DFT results

1. Fe3PtAs4 [Pm]: r2SCAN meta-GGA 3d orbital population per Fe atom (occupied states) 6.7, occupied Fe 3d band center relative to the Fermi level -2.86 eV, 5d orbital population per Pt atom (occupied states) 8.8, occupied Pt 5d band center relative to the Fermi level -4.36 eV, 4s orbital population per As atom (occupied states) 1.7, occupied As 4s band center relative to the Fermi level -11.86 eV
2. CaRh4Si3 [P4/mmm]: r2SCAN meta-GGA 4d orbital population per Rh atom (occupied states) 8.4, occupied Rh 4d band center relative to the Fermi level -2.86 eV, 3p orbital population per Si atom (occupied states) 2.8, occupied Si 3p band center relative to the Fermi level -3.86 eV
3. PdCu3Ga3 [P63/m]: r2SCAN meta-GGA 4d orbital population per Pd atom (occupied states) 9.3, occupied Pd 4d band center relative to the Fermi level -3.85 eV, 3d orbital population per Cu atom (occupied states) 9.7, occupied Cu 3d band center relative to the Fermi level -3.38 eV, 4s orbital population per Ga atom (occupied states) 1.1, occupied Ga 4s band center relative to the Fermi level -7.00 eV
4. NaLiSe [Pnma]: r2SCAN meta-GGA 4p orbital population per Se atom (occupied states) 5.4, centroid of the occupied Se 4p PDOS (E_VBM = 0) -1.26 eV
5. HoMoO4Cl [C2/m]: r2SCAN meta-GGA 5d orbital population per Ho atom (occupied states) 1.2, centroid of the occupied Ho 5d PDOS (E_VBM = 0) -3.23 eV, 4d orbital population per Mo atom (occupied states) 3.4, centroid of the occupied Mo 4d PDOS (E_VBM = 0) -4.66 eV, 2p orbital population per O atom (occupied states) 4.7, centroid of the occupied O 2p PDOS (E_VBM = 0) -2.97 eV
6. Li3TeS3Br [R3m]: r2SCAN meta-GGA 5s orbital population per Te atom (occupied states) 1.8, centroid of the occupied Te 5s PDOS (E_VBM = 0) -11.49 eV, 5p orbital population per Te atom (occupied states) 3.2, 3p orbital population per S atom (occupied states) 4.9, centroid of the occupied S 3p PDOS (E_VBM = 0) -1.67 eV, 4p orbital population per Br atom (occupied states) 5.7
7. PtCu4 [I4/m]: r2SCAN meta-GGA 5d orbital population per Pt atom (occupied states) 9.3, occupied Pt 5d band center relative to the Fermi level -3.32 eV, 3d orbital population per Cu atom (occupied states) 9.8, occupied Cu 3d band center relative to the Fermi level -2.78 eV
8. La2Y3Pt4 [P21/c]: r2SCAN meta-GGA 5d orbital population per La atom (occupied states) 2.1, occupied La 5d band center relative to the Fermi level -2.54 eV, 4f orbital population per La atom (occupied states) 0.2, occupied La 4f band center relative to the Fermi level -2.33 eV, 4d orbital population per Y atom (occupied states) 1.9, occupied Y 4d band center relative to the Fermi level -2.67 eV
9. La2CuHfS5 [Cmc21]: r2SCAN meta-GGA 3p orbital population per S atom (occupied states) 4.6, occupied S 3p band center relative to the Fermi level -4.74 eV
10. C20H10Cl2N2 [C2/c]: r²SCAN+rVV10 2p orbital population per C atom (occupied states) 2.7, centroid of the occupied C 2p PDOS (E_VBM = 0) -4.99 eV, 1s orbital population per H atom (occupied states) 0.7, centroid of the occupied H 1s PDOS (E_VBM = 0) -5.85 eV, 2p orbital population per N atom (occupied states) 3.5, centroid of the occupied N 2p PDOS (E_VBM = 0) -3.89 eV
11. EuPd(IO3)4 [P1]: r2SCAN meta-GGA 5p orbital population per I atom (occupied states) 2.2, occupied I 5p band center relative to the Fermi level -7.86 eV, 2p orbital population per O atom (occupied states) 4.8, occupied O 2p band center relative to the Fermi level -5.27 eV
12. Rb2PbHfTe4 [P2/m]: r²SCAN+rVV10 5s orbital population per Te atom (occupied states) 1.8, centroid of the occupied Te 5s PDOS (E_VBM = 0) -10.75 eV, 5p orbital population per Te atom (occupied states) 4.7, centroid of the occupied Te 5p PDOS (E_VBM = 0) -2.20 eV
13. IrTe2Cl [R3m]: r²SCAN+rVV10 5d orbital population per Ir atom (occupied states) 8.0, centroid of the occupied Ir 5d PDOS (E_VBM = 0) -2.98 eV, 5s orbital population per Te atom (occupied states) 1.8, centroid of the occupied Te 5s PDOS (E_VBM = 0) -11.65 eV, 5p orbital population per Te atom (occupied states) 3.9, centroid of the occupied Te 5p PDOS (E_VBM = 0) -3.74 eV
14. Zr3Pd4Bi4 [I-42m]: r2SCAN meta-GGA 6p orbital population per Bi atom (occupied states) 3.6, centroid of the occupied Bi 6p PDOS (E_VBM = 0) -2.76 eV
15. CaPaMo2O8 [I-4]: r²SCAN+U 6d orbital population per Pa atom (occupied states) 1.5, centroid of the occupied Pa 6d PDOS (E_VBM = 0) -5.50 eV, 5f orbital population per Pa atom (occupied states) 1.4, centroid of the occupied Pa 5f PDOS (E_VBM = 0) -3.74 eV, 4d orbital population per Mo atom (occupied states) 3.6, centroid of the occupied Mo 4d PDOS (E_VBM = 0) -4.78 eV
16. AgBi2F8 [C2/m]: r2SCAN meta-GGA 4d orbital population per Ag atom (occupied states) 9.3, centroid of the occupied Ag 4d PDOS (E_VBM = 0) -2.10 eV, 6s orbital population per Bi atom (occupied states) 1.9, centroid of the occupied Bi 6s PDOS (E_VBM = 0) -7.17 eV, 6p orbital population per Bi atom (occupied states) 1.0, centroid of the occupied Bi 6p PDOS (E_VBM = 0) -3.95 eV